compound	case	method	remark	result
gaseous ZrF3(NMe2)	name: (dimethylamido)trifluorozirconium	CCSD(T)//ωB97X-D3(BJ)	not checked against measurements	ionisation energy (vertical) 9.26 eV; adiabatic ionization energy 8.59 eV; adiabatic electron affinity Eea 0.25 eV; vertical detachment energy of the anion 1.46 eV
gaseous Cu(nacnac)(SMe2)	name: (dimethyl sulfide)(N,N'-dimethyl-2,4-pentanediiminato)copper	ωB97M-V//ωB97X-D3(BJ)	not checked against measurements	ionisation energy (vertical) 6.22 eV; adiabatic ionization energy 6.07 eV